DFT results

hydroxylated (-111) surface of monoclinic HfO2 with 2.3 terminal OH/nm² and 2.3 bridging OH/nm², band of the antisymmetric Ti-Cl stretch of Cl bonded to Hf and Ti (mixed with the antisymmetric Hf-O stretch of OH bonded to two Hf; one mode per cell) at the reacting site after the step O-H* + TiCl4 → O-TiCl3* + HCl, cell covering 1.3 square nanometres
functional: r2SCAN+rVV10
remark: such values missed their lab check in r2SCAN+rVV10; the product may have lower forms; less sure, as it couples to atoms that were held
ν̃_harm: 402 cm⁻¹
harmonic vibrational frequency upon H-to-D isotopic substitution: 402 cm⁻¹

InAlP2 (P-4m2) with Mg on 6.25% of the Al sites (6.8×10²⁰ cm⁻³), ordered alloy, periodic array of neutral dopants, at the undoped r2SCAN lattice, no spin-orbit coupling
functional: r2SCAN
remark: the same calculation in HSE06 missed its lab check
rigid-band optical mass of the undoped host at the same hole density: 0.661 m₀
unscreened plasma energy of the undoped host in the rigid-band approximation at the same hole concentration: 1.19 eV

α-cristobalite SiO2(101) with 4.9 single silanols per nm², band of the Si-O stretch of OH bonded to Si (mixed with the bend of OH bonded to Si; motion of the slab's own bonds; the lower in wavenumber of 2 such; 2 modes per cell) at the reacting site after the step La-O-H* + HfCl4 → La-O-HfCl3* + HCl (earlier: LaCp3 binds at O-H and loses Cp as CpH, then H2O replaces the grafted group's Cp with OH, releasing CpH (twice)), 1.6 nm² cell
functional: r2SCAN+rVV10
remark: the product may have lower forms
d_avg of the bonds involved in the stretching mode: 1.630 Å
longitudinal Cartesian force constant between the bonded atoms: 26.3 eV/Å²
fraction of the band's vibrational character from the assigned motion: 59 %

h-boron nitride, C_N center, spin-polarized, total moment 1 μB at charge state 0 and 0 μB at charge state -1
functional: r2SCAN
remark: this method missed its lab check
E(−1/0) - E_VBM: 1.92 eV
E_CBM - E(−1/0): 2.86 eV

ditungsten nitride (space group I4_1/amd, #141), Si_N center
functional: optB86b-vdW on r2SCAN geometries
remark: not checked against measurements; the host's order may not be its lowest
solution energy of Si relative to bulk Si and N2: 4.72 eV

neutral loss of NiPr2 on electron ionization of gaseous MoF5(NiPr2) (products: MoF5⁺ + NiPr2 + 2 e⁻)
functional: ωB97M-V//ωB97X-D3(BJ)
remark: not checked against measurements
thermochemical threshold Eth(0 K): 12.03 eV

Ge at the coincidence interface of Ru(0001) with bcc Ta(110), one solute atom per 0.76 nm², matched at 6:5 surface cells, rotated by 19.5°, Ta strained by 0.2% and -1.8%
functional: PBEsol
remark: the same calculation in r2SCAN missed its lab check; an idealized interface, with no sites tried inside the Ta; the conductor would break within itself first
Rice-Wang ΔW_sep per solute, solute retained on the cleaved Ta surface (< 0 embrittling): -0.43 eV

β-silicon nitride, Rh_Si center, charge 0, spin 1/2, about Cs symmetry, nucleus: N with 2 Si at 1.71 to 1.72 Å and 1 Rh at 1.84 Å, 1.84 Å from the atom with the most spin
functional: PBEsol on HSE06 geometries
a_iso(¹⁴N): 11.8 MHz
¹⁴N dipolar HFCC A_dip (A∥ = A_iso + 2A_dip): 5.24 MHz
quadrupolar coupling constant CQ for nitrogen-14: 0.69 MHz
∫(ρ↑ − ρ↓) dV over the atom's Voronoi cell: 0.085 electrons

loss of one ligand from Al(CH3CH(CH2)CH3)3* to form Al(CH3CH(CH2)CH3)2* and CH3CH(CH2)CH3* on aluminum/ruthenium-terminated RuAl(110)
functional: r2SCAN+rVV10//rev-vdW-DF2
remark: this method puts whole depositions too far uphill; the slab's lower magnetic state isn't used
reaction energy E_rxn, non-interacting separate adsorbates: -0.48 eV

amorphous In-Ga-Zn oxide (In:Ga:Zn = 3:2:1), O atom (bonded to 3 In; 3.43 Å from the defect) at an O vacancy (charge +2; the missing O was bonded to 1 In, 2 Ga and 1 Zn; nearest metals In at 2.3 Å, Zn at 2.4 Å, Ga at 2.6 Å, Ga at 2.7 Å and Ga at 3.1 Å)
functional: r2SCAN
remark: not checked against measurements; a learned potential made the glass; without the cell's charged background, about 0.2 eV higher per unit of positive charge; with the core hole its sign may differ
initial-state oxygen 1s core-electron binding energy minus its mean value in the film without defects: -0.50 eV
change in the atom's initial-state O 1s binding energy on introducing the defect: 0.14 eV

silicon (100) surface in the 2×1 reconstruction with one hydrogen atom at each end of every dimer, etch step (*Si)2(*SiH)SiF + HF(g) + H2O(g) → (*Si)2SiF2 + *SiH2 + H2O(g) (HF breaking the Si-Si dimer bond, with H2O as the proton's relay; doped with As; As in place of a subsurface Si, two bonds from the site), computational cell spanning 1.18 nm² in the surface plane
functional: r2SCAN+rVV10
remark: this method missed its lab check on barriers; a higher saddle may lie on the way; a state is metallic, and so sensitive to the k-mesh; for very heavy doping, and the dopant's effect is uncertain by about 0.1 eV; the saddle covers only part of the step
activation energy Ea with respect to the adsorbed reactant state: 1.14 eV

bare monoclinic ZrO2(-111), one impact of a neutral 25 eV Ar atom, incident along the normal, aimed at a point 0.1 Å from the highest Zr atom, on a line that passes 1.71 Å from O at the top and 0.10 Å from Zr 0.9 Å below the top, slab at 0 K, depths below the host's highest atom, negative above it
functional: r2SCAN molecular dynamics
remark: one trajectory, not a mean
Ek(projectile) at t = 40.9 fs: 4.60 eV
Ek(projectile) at t = 55.2 fs: 5.67 eV
Ek(projectile) at t = 67.5 fs: 5.77 eV

uncovered, distorted (100) face of TaN in its cubic phase, reacted CF (split into C (on N and Ta) and F (on Ta)), at a coverage of 0.65/nm²
functional: r2SCAN on r2SCAN+rVV10 geometries
remark: the thin slab distorts; the surface is metastable, as it has a lower form; other products may be lower
Φ_(surface+adsorbate): 3.73 eV

bare NiSi(010), in the setting Pnma, whose b is the shortest axis, surface Ni atom (bonded to 4 Si, and to I and Ti of the adsorbate; 0.2 Å above the adsorbate-free surface's top heavy atom) beside intact adsorbed TiI4, coverage 0.89 per nm²
functional: RPBE ΔSCF on r2SCAN+rVV10 geometries
remark: its lab check passed, but had no case like this; the thin slab distorts; the surface is metastable, as it has a lower form; partly dissociated, with a bond stretched by over 18%; its calibration, in a metal, may not carry over; at best metastable, as a reacted form is lower
Ni 2p3/2 BE (vs. EF, one-point calibration to experiment): 853.07 eV

6-layer MoS2 with AbA BcB AbA BcB CaC AbA stacking, bottom-up stacking notation, uppercase anions
functional: rev-vdW-DF2 with spin-orbit coupling
remark: not checked against measurements
avg. ESP at layer 2 atoms minus avg. ESP at layer 1 atoms (bottom-up numbering): -51.3 mV
avg. ESP at layer 3 atoms minus avg. ESP at layer 2 atoms (bottom-up numbering): 60.5 mV
avg. ESP at layer 4 atoms minus avg. ESP at layer 3 atoms (bottom-up numbering): -62.1 mV
avg. ESP at layer 5 atoms minus avg. ESP at layer 4 atoms (bottom-up numbering): -63.4 mV
avg. ESP at layer 6 atoms minus avg. ESP at layer 5 atoms (bottom-up numbering): -71.6 mV

Si4O5N2 on Si(001), O vacancy with added H (charge +1; 0.1 Å into the Si from the interface; nearest its centre are Si at 0.9 Å, H at 1.0 Å and Si at 2.1 Å) in a stack
functional: PBEsol on HSE06 geometries
remark: atoms' shifts narrowly missed their lab check; one small model of the interface
defect-induced chemical shift of the oxygen 1s binding energy (initial state, one atom, higher-valued of 2 environments at 3.0 Å from the defect centre): 0.36 eV
defect-induced initial-state ΔEB(Si 2p) for one atom at a distance of 3.3 Å from the defect center: 0.37 eV
defect-induced initial-state ΔEB(O 1s) for one atom at a distance of 3.4 Å from the defect center: 0.65 eV
defect-induced initial-state ΔEB(N 1s) for one atom at a distance of 3.4 Å from the defect center: 0.31 eV
defect-induced initial-state ΔEB(Si 2p) for one atom at a distance of 3.6 Å from the defect center: 0.84 eV
defect-induced initial-state ΔEB(N 1s) for one atom at a distance of 3.7 Å from the defect center: 0.44 eV

nitrogen substituting for oxygen in amorphous indium gallium oxide with In:Ga = 1:5, mean across 6 sites, defect anion's nearest neighbours 1 In and 2 Ga, Fermi level at Ec, referred to ½N2 and ½O2
functional: HSE06
remark: a learned potential made the glass; not checked against measurements, and a related check on crystals missed; a single hole may be bound too weakly
charged-state formation energy (q = 0): 4.57 eV

aluminum nitride, S_N center, charge 0, spin 1/2, about Cs symmetry, nucleus: N with 4 Al at 1.85 to 1.90 Å, 3.29 Å from the atom with the most spin
functional: HSE06
¹⁴N A-tensor eigenvalue of smallest magnitude: 29.5 MHz
nitrogen-14 hyperfine interaction tensor eigenvalue with the middle absolute value: 29.7 MHz
¹⁴N HFC tensor principal value of greatest magnitude: 35.7 MHz
core polarisation term of the ¹⁴N isotropic HFCC: -1.34 MHz

an O vacancy near the interface of amorphous Al2O3 on monolayer MoS2, 4.8 Å into the amorphous Al2O3 from interface 2, at a site bonded to 3 Al, Fermi level at the VBM of monolayer MoS2, against O2 molecules
functional: HSE06+D3(BJ)
remark: one site in one model; a lower structure may be missing; not checked against measurements
ΔHf (q = +2): 0.74 eV

Al(hfac)(CH3)2 adsorbed on Rh(100), hfac: hexafluoroacetylacetonate
functional: detailed balance with unit sticking on optB88-vdW//rev-vdW-DF2
remark: the same calculation in rev-vdW-DF2 missed its lab check on binding energies
log10 of the rate constant for desorption in s⁻¹ at 200 °C: -7.4
log10 of the rate constant for desorption in s⁻¹ at 300 °C: -2.4
log10 of the rate constant for desorption in s⁻¹ at 400 °C: 1.1

carbon (space group Fd-3m, #227), S_C-S_C pair, charge -1, spin 1/2, about Cs symmetry, nucleus: S with 6 C at 1.66 to 2.10 Å and 1 S at 2.35 Å, part of the defect and with the most spin
functional: HSE06
remark: the isotropic part lacks core polarization
smallest-magnitude principal component of A(³³S): 222 MHz
³³S A-tensor eigenvalue with the middle absolute value: 223 MHz
sulfur-33 hyperfine interaction principal value of greatest magnitude: 307 MHz

Ni-site Sn in amorphous Ni55W45, unweighted average over sites
functional: RPBE on r2SCAN geometries
remark: not checked against measurements; a learned potential made the glass; some hops end in hardly any well; only 1 site gave a value; sites were chosen for an easy hop of the host's atom
hopping barrier to a neighbouring vacant Ni site: 1.31 eV

(111) surface of nickel carrying 1.2 Br per nm² on the terrace, etch step *NiBr + *Br → NiBr2(g) (the Ni is an adatom, and takes Br from the terrace), simulation cell with a 0.83 nm² cross-section parallel to the surface
functional: RPBE//r2SCAN+rVV10
remark: not checked against measurements; a higher saddle may lie on the way
activation barrier: 0.06 eV
transition-state energy relative to the adsorbed products: 0.17 eV

glassy InGaZnO4, reaction In-O + H2S → In-SH + H-O of one molecule with one In-O bond, one In–O bond (2.09 Å, chosen for a low saddle-point energy), In under attack 5-fold coordinated by O, leaving O shared by 1 Zn and 2 In at 93° and 132° to the bond
functional: rev-vdW-DF2 on r2SCAN+rVV10 geometries
remark: not checked against measurements; a learned potential made the glass; other bonds change too; the search is unsure in glasses with a metal; includes a lasting rearrangement of the glass
relative energy ΔE of the reactant complex (free gas + empty glass = 0): 1.37 eV

beta-Ga2O3 (space group C2/m), Mg on Ga's site next to a vacancy of Ga, on the Ga site with 4 O neighbours at a mean 1.84 Å and the Ga site with 6 O neighbours at a mean 2.00 Å, net spin 1 μB at charge +1 and 2 μB at charge 0, in a metastable form at charge +1 and 0
functional: HSE06
remark: the same atoms are lower as another defect; may be a broken-symmetry spin state; one charge is never the lowest (negative U); the pair isn't bound at some charges; such energies were too low in their lab check
vertical optical emission energy, conduction band to defect, charge +1 before capture: 1.97 eV
vertical absorption energy for exciting an electron from the defect at charge 0 to the conduction band: 4.19 eV

TiB2 (space group P6/mmm), N trapped at a vacancy of B, N next to 3 B
functional: RPBE on rescaled r2SCAN geometries
remark: not checked against measurements
interstitial N–vacancy binding energy without zero-point correction (positive = attractive): 4.73 eV
energy released when the vacancy captures an interstitial N atom (positive if exothermic, with r²SCAN zero-point correction): 4.77 eV

Sc diffusion along the coincidence interface of Rh(111) with O-terminated α-quartz SiO2(0001), matched at 13:4 surface cells, rotated by 13.9°, SiO2 strained by -1.5% and -1.5%
functional: RPBE
remark: the same calculation in r2SCAN missed its lab check; an idealized interface; metastable, as the host can rebuild around the defect
energy penalty for substitutional occupancy by Sc relative to its most stable state there: 0.00 eV
energy of the Sc–vacancy complex on Rh sites above the most stable Sc configuration there: 0.20 eV
relative stability of the Sc interstitial/interstitialcy (energy above the lowest-energy Sc state there): 0.05 eV

protonolysis reaction NbCl5 + CH3C(O)OH → Nb(CH3C(O)O)Cl4 + HCl in the gas phase
functional: r2SCAN-D4//ωB97X-D3(BJ)
remark: the same calculation in ωB97M-V missed its lab check on activation energies
ΔH‡ (298 K, singlet path, vs. separated reactants): -3.5 kJ mol⁻¹

the aqueous cleavage of the Y-O bond of YF2(H2O)-OY(OH)2(H2O) (a cluster model of Y2O3) by F⁻, 3 further explicit waters, etchant at 1 mol/L, a path on which the metal first binds the new group
functional: r2SCAN-D4/SMD//B3LYP-D4
remark: this method missed its lab check; in ωB97M-V/SMD it lies below a neighboring minimum, so is no barrier from that side; includes the metal's uptake of water; the metal may hold too few waters; forms with a further bridge, which can be much lower, were left out
ΔG(TS3, Y–O cleavage) vs. separated reactants at 25 °C: -50.5 kJ mol⁻¹

reactant complex of the gas-phase reaction MoH2Cp2 + Si(CH3)(OSiH3)3 → MoH2(CH3)Cp + Si(OSiH3)3(cyclo[CHCHCHCHCH]), singlet; second reactant: a molecular model of a methyl; surface modeled: a low-k organosilicate
functional: PBE0-D3(BJ)//ωB97X-D3(BJ)
remark: not checked against measurements
enthalpy change from the free reactants at 298 K: -29.2 kJ mol⁻¹

HfSi(210) surface reaction Hf(CH3)* → Hf(CH2)* + H* (Si-terminated slab, cell edges b < c < a)
functional: rev-vdW-DF2
remark: this method missed its lab check
activation energy from the adsorbed reactant: 1.04 eV

a shorted capacitor of polar (Pca21) Hf0.5Zr0.5O2 (001) on Ti-ended TiN(111) and under Al(111), 8 cation planes thick, ordered alloy, rock-salt TiN and fcc Al strained to fit the film, abrupt single-domain model, polarization counted from cubic fluorite, polarized away from the top interface
functional: spin-polarized r2SCAN+rVV10 on geometries relaxed without spin
remark: the same calculation in HSE06 missed its lab check; the top electrode is strained by up to 6.9%; an electrode reconstructed; the film became distorted at an interface
electron barrier Φe at the interface with negative bound polarization charge: 1.28 eV
electron Schottky barrier height with polarization pointing toward the interface: 0.38 eV
depth of the valence-band maximum below the electrode Fermi level (P away from the interface): 3.27 eV
hole SBH at the interface on the head side of the polarization vector: 4.17 eV